First-principles data

Formula	Symmetry	System	Theory	Remark	Largest local spin magnetic moment μ_spin [μB]
GdVO3	Pnma	(100) surface, 8.4 Å film	HSE06 hybrid DFT	not the ground state	6.947
CoC14N2H18O5	Pm	-	rVV10	-	2.497
Ba3Tb2O5Cl2	I4/mmm	-	DFT (PBEsol)	-	5.760
RbScTe2	P6_3/mmc	neutral vacancy on the Sc sublattice (V_Sc), 32-atom cell	DFT (PBEsol)	-	0.098